When tungsten in an interstitial position (Wᵢ) in NbSi₂ (P6₂22, No. 180) is calculated with PBEsol on r2SCAN geometries (remark: not checked against measurements), the solution energy of W relative to bulk W is 5.30 eV.

When one Ar atom in MgSiO₃ in the amorphous state (energetically preferred site in one glass model, centered 2.56 Å from the nearest atom of the unperturbed network, closest approach Ar–Mg at 2.56 Å) is calculated with PBE0-D3(BJ) on r2SCAN+rVV10 geometries (remark: not checked against measurements; a learned potential made the glass; bonds of the glass change), the solution energy E_sol (gas-phase reference, negative = bound) is 0.31 eV.

We ran PBEsol on r2SCAN geometries on interstitial Cr in WC (P-6m2) (remark: not checked against measurements) and found that its solution energy of Cr relative to bulk Cr is 7.67 eV.

We ran RPBE on r2SCAN geometries on an B atom inserted into amorphous Cu₅₀Zr₅₀ (initially placed in the largest voids and relaxed, averaged over sites) (remark: not checked against measurements; a learned potential made the glass) and found that its E_sol (ref. bulk B) is -0.65 eV and its E_sol(TS) of the lowest-barrier hop, ref. bulk B is 0.15 eV.